DFT results

According to PBEsol on HSE06 geometries, the Si–Si complex (Si_Zr–Si_Zr) in monoclinic ZrO2 (P2_1/c) (charge -1, spin 1/2, about C1 symmetry, nucleus: Zr with 7 O at 2.03 to 2.31 Å, 5.79 Å from the atom with the most spin) (remark: hardly checked against measurements for such a metal; this charge is never the stable one; much of the isotropic part may be the PAW potential's error; the isotropic part is numerically unsure by about 3 MHz; the orbital term is left out, and may be large; the isotropic part lacks core polarization) has an isotropic hyperfine parameter a for zirconium-91 of -8.63 MHz.